{"formula": "Sc3PdNi2", "sg": "P4/mmm", "case": "(101) surface, 12.0 Å film", "xc": "r2SCAN", "density of electronic states g(E) within roughly 0.2 eV on either side of the Fermi level [states/eV per atom]": 0.699}
{"formula": "(110) orthorhombic HfTi₃Si₄ surface", "sg": "Pmc2₁", "case": "d_slab = 8.3 Å", "xc": "mBEEF", "density of electronic states g(E) within roughly 0.2 eV on either side of the Fermi level [states/eV per atom]": 0.653}
{"formula": "phenacite-type germanium nitride", "case": "substitutional Ni on the Ge site (Ni_Ge), 16.7% Ni doping", "xc": "r2SCAN", "lattice constant a [angstrom]": 8.066, "cell length c [angstrom]": 3.065, "⟨d_NN⟩ (dopant site, 4-fold coordination) [angstrom]": 1.845, "relative change in volume per atom [%]": 0.254}
{"formula": "tetragonal Sc₂PAs", "sg": "P4/mmm", "xc": "optB88-vdW", "density of electronic states g(E) within roughly 0.4 eV on either side of the Fermi level [states/eV per atom]": 0.132}